LiAgS (space group Cmc21) by DFT-r2SCAN → theoretical least direct gap 2.69 eV
BiCsF₆ (space group R-3) by DFT-HSE06 → theoretical least direct gap 5.69 eV, theoretical band gap with spin-orbit coupling 5.72 eV, density 4.61 g/cm³, energy above competing phases -141 meV/atom
Cs2Rb2OCl2 (space group I4/mmm) by DFT-HSE06 → theoretical least direct gap 2.08 eV
Mg₄KAs₃ (space group P4/mmm) by DFT-HSE06 → theoretical least direct gap 1.82 eV